[PBEsol on HSE06 geometries] polar orthorhombic HfO2 in Pca21, defect pair of a silicon-for-hafnium substitution and a titanium-for-hafnium substitution, charge +1, spin 1/2, about C1 symmetry, nucleus: O with 1 Si at 1.83 Å and 2 Hf at 2.47 to 2.58 Å, with the most spin (remark: a lower, rearranged state exists; the electron may be partly the host's own): isotropic ¹⁷O hyperfine coupling a = -29.2 MHz, axial ¹⁷O hyperfine coupling b (A∥ = a + 2b) = -89.6 MHz, quadrupole coupling eQVzz/h of ¹⁷O = -8.03 MHz, net spin on the atom (in its Voronoi cell) = 0.589 electrons
[DD-PBE0 on HSE06 geometries] monoclinic ZrO2 in P21/c, Nb on Zr's site next to a vacancy of O, charge -2, spin 1/2, on the O site with 4 Zr at a mean 2.21 Å, about C1 symmetry, nucleus: O with 2 Zr at 2.02 to 2.04 Å and 1 Nb at 2.07 Å, 2.07 Å from the atom with the most spin: isotropic ¹⁷O hyperfine coupling a = -1.87 MHz, axial ¹⁷O hyperfine coupling b (A∥ = a + 2b) = -5.10 MHz, net spin on the atom (in its Voronoi cell) = 0.042 electrons
[r²SCAN on HSE06 geometries] alpha-Al2O3, defect pair of a lanthanum-for-aluminum substitution and a silicon-for-aluminum substitution, charge 0, spin 1/2, about C1 symmetry, nucleus: O with 1 Si at 1.69 Å and 3 Al at 1.89 to 2.10 Å, 1.69 Å from the atom with the most spin (remark: this charge is never the stable one; in a test radical the isotropic part was over 25% off the all-electron value): isotropic ¹⁷O hyperfine coupling a = -50.4 MHz, axial ¹⁷O hyperfine coupling b (A∥ = a + 2b) = -5.08 MHz